Simulation summary

When CaIrGe [#62] is calculated with r²SCAN, the CIE L* is 73, the redness (a*) is 0.00, the CIELAB b* is 8 and the metric chroma C*ab is 8.
When NbRuGa [#189] is calculated with r²SCAN, the CIE L* is 82, the redness (a*) is -1, the CIELAB b* is 3 and the metric chroma C*ab is 3.
We ran r²SCAN on Ti3TaC2N2 [#166] and found that its CIE L* is 64, its redness (a*) is 9, its CIELAB b* is 6 and its metric chroma C*ab is 11.
When YGe2 [#65] is calculated with r²SCAN, the CIE L* is 80, the redness (a*) is 2, the CIELAB b* is 5 and the metric chroma C*ab is 5.
When BaPd5Ga3 [#63] is calculated with r²SCAN, the CIE L* is 81, the redness (a*) is -1, the CIELAB b* is 4 and the metric chroma C*ab is 5.
We ran r²SCAN on Au2ZnBi [P21/m] and found that its CIE L* is 86, its redness (a*) is -1, its CIELAB b* is 3 and its metric chroma C*ab is 3.
We ran r2SCAN+rVV10 on Au2BiSb2 [#166] and found that its CIE L* is 82, its redness (a*) is 4, its CIELAB b* is -2 and its metric chroma C*ab is 4.
When ordered Ba0.5Sr0.5Ag [#38] is calculated with r²SCAN, the CIE L* is 77, the redness (a*) is 3, the CIELAB b* is -2 and the metric chroma C*ab is 4.
We ran r²SCAN on SrPtSn [#189] and found that its CIE L* is 78, its redness (a*) is -2, its CIELAB b* is 9 and its metric chroma C*ab is 9.
When Y3Ni2Zn [#123] is calculated with r²SCAN, the CIE L* is 71, the redness (a*) is 0.00, the CIELAB b* is 3 and the metric chroma C*ab is 3.
We ran r²SCAN on V4AlSiC2 [#187] and found that its CIE L* is 73, its redness (a*) is 3, its CIELAB b* is -2 and its metric chroma C*ab is 4.
When Pt9Cu2Au [#123] is calculated with r²SCAN, the CIE L* is 89, the redness (a*) is -2, the CIELAB b* is 5 and the metric chroma C*ab is 5.
When Y2AlSiC [P21/m] is calculated with r²SCAN, the CIE L* is 72, the redness (a*) is 0.00, the CIELAB b* is 0.00 and the metric chroma C*ab is 1.
When CaScPd2Ga2 [#164] is calculated with r²SCAN, the CIE L* is 78, the redness (a*) is 9, the CIELAB b* is 6 and the metric chroma C*ab is 11.
When Mg6AuBi2 [P-62m] is calculated with r²SCAN, the CIE L* is 82, the redness (a*) is 0.00, the CIELAB b* is 1 and the metric chroma C*ab is 1.
We ran r²SCAN on BaAl2Ge2 [#139] and found that its CIE L* is 74, its redness (a*) is -2, its CIELAB b* is -5 and its metric chroma C*ab is 5.
We ran r²SCAN on ScTiRuIr [#216] and found that its CIE L* is 77, its redness (a*) is 2, its CIELAB b* is 2 and its metric chroma C*ab is 3.
When Mg4In3Ga2 [#12] is calculated with r²SCAN, the CIE L* is 91, the redness (a*) is -2, the CIELAB b* is -1 and the metric chroma C*ab is 2.
We ran r²SCAN on LaMg4Sn2 [P42/mnm] and found that its CIE L* is 80, its redness (a*) is 3, its CIELAB b* is 0.00 and its metric chroma C*ab is 3.
When C15 HfNi2 [Fd-3m] is calculated with r²SCAN, the CIE L* is 85, the redness (a*) is 0.00, the CIELAB b* is 10 and the metric chroma C*ab is 10.
When BaPdSb [#187] is calculated with r2SCAN+rVV10, the CIE L* is 77, the redness (a*) is -5, the CIELAB b* is 18 and the metric chroma C*ab is 18.
We ran r²SCAN on LiY4Se5 [#87] and found that its CIE L* is 49, its redness (a*) is 40, its CIELAB b* is 26 and its metric chroma C*ab is 48.
We ran r²SCAN on Pd21Sn2P6 [#225] and found that its CIE L* is 79, its redness (a*) is -1, its CIELAB b* is 11 and its metric chroma C*ab is 11.
We ran r²SCAN on Sc4Ge2N [I4/mmm] and found that its CIE L* is 73, its redness (a*) is -1, its CIELAB b* is 7 and its metric chroma C*ab is 7.
When Zr3Ir2CuAl3 [#189] is calculated with r²SCAN, the CIE L* is 80, the redness (a*) is -1, the CIELAB b* is 3 and the metric chroma C*ab is 3.
We ran r²SCAN on YNi12B6 [R-3m] and found that its CIE L* is 78, its redness (a*) is 0.00, its CIELAB b* is 7 and its metric chroma C*ab is 7.
We ran r2SCAN+rVV10 on InSn4Te5 [#71] and found that its CIE L* is 88, its redness (a*) is 4, its CIELAB b* is 3 and its metric chroma C*ab is 5.
When SrLaAgSi3 [Fmmm] is calculated with r²SCAN, the CIE L* is 72, the redness (a*) is -2, the CIELAB b* is 2 and the metric chroma C*ab is 2.
When Hf5Si4 [#193] is calculated with r²SCAN, the CIE L* is 77, the redness (a*) is 0.00, the CIELAB b* is 2 and the metric chroma C*ab is 2.
We ran r²SCAN on Sc5ZnAl4 [P4/mmm] and found that its CIE L* is 81, its redness (a*) is -1, its CIELAB b* is 4 and its metric chroma C*ab is 4.
When Sr2Pt4GeAs3 [#115] is calculated with r²SCAN, the CIE L* is 75, the redness (a*) is 2, the CIELAB b* is 9 and the metric chroma C*ab is 9.
When Sr2Pt4InGe3 [#115] is calculated with r²SCAN, the CIE L* is 82, the redness (a*) is -2, the CIELAB b* is 10 and the metric chroma C*ab is 10.